Task: estimate the PBE0-D3(BJ) on r2SCAN+rVV10 geometries result for the reaction Ge-Se + NH3 → Ge-NH2 + H-Se of one molecule with one Ge-Se bond in amorphous GeSe network (for a single 2.43 Å bond selected for its low transition-state energy, attacked Ge coordinated by 2 Se and 2 Ge, leaving Se by 2 Ge, Ge–Se–Ge angle 94°) (remark: a learned potential made the glass; the highest of 2 saddles).
Answer: computed gap of the cell at Γ (at the transition state) 1.77 eV

Q: What does r2SCAN meta-GGA give for Re segregant at the N-terminated Cu(111)/WC-type TaN(0001) coincidence interface (solute on an Cu site, 0.8 Å from the interface, 0.66 nm²/solute, 4:3 matched surface cells, rotated 30°, TaN strained by -0.6%/-0.6%) (remark: not checked against measurements; an idealized interface, with no sites tried inside the TaN)?
A: The segregation energy from a substitutional site in bulk Cu (negative if bound) is -0.93 eV.

Q: What does r2SCAN meta-GGA give for C_i point defect near the interface of a-Al₂O₃ on a-InGaZn₄O₇ (2.0 Å into the amorphous Al2O3 from interface 2, bonded to 1 Al + 2 O at charge +2, bonded to 2 Al + 1 O at charge 0, Fermi level at the VBM of amorphous InGaZn4O7, against graphite) (remark: one site in one model; not checked against measurements)?
A: The formation energy (charge 0) is 5.49 eV.

Q: What does PBEsol on rescaled r2SCAN geometries give for an isolated [100] nanowire with a diameter of 0.64 nm, made of Ni₂Si in Pnma, #62 (15 atoms/cell, cell formula Ni₁₀Si₅) (remark: partly reconstructed from the ideal cut; functionals differ widely on its moments)?
A: The largest atomic magnetic moment is 0.00 μB.

Task: estimate the PBE0-D3(BJ)/SMD//B3LYP-D4 with 12 explicit outer waters result for the half-reaction [GeF(OH)₃(H₂O)](aq) + 2 e⁻ ⇌ [GeOF(OH)]²⁻(aq) + 2 H₂O (remark: the method's mean absolute error on like measurements is 0.19 V).
Answer: standard reduction potential vs SHE -0.73 V

Q: What does r2SCAN meta-GGA give for a near-interface Si dangling bond (three N neighbours) with an extra O, Si₃N₄ on polar-face Al₀.₂₅Ga₀.₇₅N (depth 1.0 Å in a-Si₃N₄ from interface 2 with the N face (0001̄) of Al₀.₂₅Ga₀.₇₅N) (remark: one site in one model; the site was built around H, so may be tight; a lower structure may be missing; the passivant also bonds to other atoms; its rebonding leaves an atom further out short of a bond; not checked against measurements)?
A: The binding energy (positive if bound) relative to a free O atom (charge +1 before and after) is 5.48 eV and the binding energy (positive if bound) relative to a free O atom (Fermi level at the VBM of Al0.25Ga0.75N) is 5.48 eV.

Q: What does ωB97M-V/SMD//B3LYP-D4 give for wet-etch acid hydrolysis of the Si-C bond of Si(OH)₃-CH₂F by H₃O⁺ in water (cluster model of a low-κ film as made or after plasma) (with 3 extra explicit water molecules and 1 M etchant, via an associative route other than the lowest route identified) (remark: this method missed its lab check; probably too high, as the hydronium must stay beside the bond)?
A: The Gibbs energy barrier at 25 °C (largest rise from the reactants or any minimum reached first) is 193.2 kJ/mol.

Task: estimate the G0W0@ωB97X-D3(BJ)//ωB97X-D3(BJ) result for gaseous Ru(C2H4)(CO)4 (name: tetracarbonyl(ethylene)ruthenium) (remark: not checked against measurements).
Answer: binding energy of occupied level 1 (counted from the highest, with levels of like energy grouped) 8.2 eV, binding energy of occupied level 2 (counted from the highest, with levels of like energy grouped) 8.6 eV, binding energy of occupied level 3 (counted from the highest, with levels of like energy grouped) 9.9 eV, binding energy of occupied level 4 (counted from the highest, with levels of like energy grouped) 10.7 eV, binding energy of occupied level 5 (counted from the highest, with levels of like energy grouped) 12.9 eV and binding energy of occupied level 6 (counted from the highest, with levels of like energy grouped) 14.1 eV

Q: What does HSE06 on r2SCAN geometries give for an O atom (bonded to 2 Ga and 1 Zn; 2.72 Å from the defect) at an O vacancy holding one H (charge -1; as H on metal; the missing O was bonded to 2 Ga and 2 Zn; nearest metals Ga at 1.8 Å, Zn at 2.1 Å, Zn at 2.1 Å, Ga at 2.4 Å and Ga at 3.3 Å) in amorphous Ga-Zn mixed oxide with a molar Ga-to-Zn ratio of 2:1 (remark: such values missed their lab check; a learned potential made the glass; metals trap two of the electrons; includes a lasting rearrangement of the glass)?
A: The quadrupole coupling C_Q of ¹⁷O is 5.32 MHz.

Q: What does HSE06 hybrid DFT give for Be on the Ga site in zinc-blende GaP in F4̄3m, #216 (lowest-energy structure taken separately for each charge) (remark: not checked against measurements)?
A: The isotropic principal value of the elastic dipole (positive if it expands the crystal) (charge -1, Fermi level at the valence band top) is -6.5 eV.

Task: estimate the r2SCAN+rVV10 result for an α-In2Se3-type monolayer of Al2Se3 in its polar form (the polar form is taken with its fourfold metal below and sixfold above, in an applied vertical field D/ε0, positive upward, atoms held fixed) (remark: not checked against measurements).
Answer: computed band gap at -2 V/nm 2.092 eV, computed band gap at -1 V/nm 2.055 eV, computed band gap at -0.4 V/nm 2.032 eV, computed band gap at 0 V/nm 2.016 eV, computed band gap at 0.4 V/nm 2.001 eV and computed band gap at 1 V/nm 1.978 eV

Task: estimate the r2SCAN meta-GGA result for Ga on Si's site at the C core of the Lomer edge dislocation in SiC in F-43m (Burgers vector 1/2⟨110⟩, line along ⟨110⟩, glide plane (001), core structure: 5/7 ring, one defect per 12.3 Å of line) (remark: this method missed its lab check in Si; the crystal between the cell's cores is strongly sheared).
Answer: binding energy to the dislocation (positive if they attract, charge -1) 1.31 eV

Task: estimate the HSE06 ΔSCF on r2SCAN+rVV10 geometries result for an O atom (in C3H5O2; bonded to C, and to Hf of the surface; one of 2 alike) of reacted EtCOOH (split into C3H5O2 (on Hf) and H (on O)) on bare, unpassivated (1̄11) surface of the monoclinic polymorph of HfO₂ (at a coverage of 0.76/nm²) (remark: not checked against measurements; other products may be lower).
Answer: core-level O 1s binding-energy shift (relative to O bonded to C in gaseous EtCOOH) -0.91 eV

Task: estimate the PBEsol on r2SCAN geometries result for the recoil ejection of H from the surface of p(2×2)-reconstructed Ge(100) slab (initially adsorbate-free, tilted dimers) with HCl added at an areal density of 1.6 nm⁻² (H atom 0.51 Å below the topmost atom, with 1 H-Ge bond to the surface, recoil along the outward surface normal, 1.28 nm² cell, 0 K) (remark: the same calculation in r2SCAN missed its lab check on differences between elements' cohesive energies).
Answer: frozen-atom removal energy (to take neutral H far away with every atom frozen) 3.12 eV

Task: estimate the optB88-vdW//rev-vdW-DF2 result for Mo(cyclo[C(CH2)CHCHCHCHCH])(PhMe) adsorbed on Mo(110) precovered with 9.1 O per nm² (1.75 nm² surface supercell) (remark: the same calculation in rev-vdW-DF2 missed its lab check on clean surfaces; an adsorbate's ring lies on the surface, and has nearly left its metal; it binds differently on the clean surface).
Answer: change in adsorption energy from the clean surface (positive if weaker) 1.96 eV

Q: What does r2SCAN-D4/SMD//B3LYP-D4 with no outer waters and a literature proton hydration energy give for the aqueous equilibrium [Ag(SO4)(H2O)3]⁻ ⇌ [Ag(SO4)(OH)]²⁻ + 2 H2O + H⁺ (ligand, in any protonation state: sulfate) (remark: the same calculation in ωB97M-V/SMD missed its lab check; the method's mean absolute error on like measurements is 4.0 log units; a structure keeps a stray imaginary mode)?
A: The pKa at 25 °C is 11.1.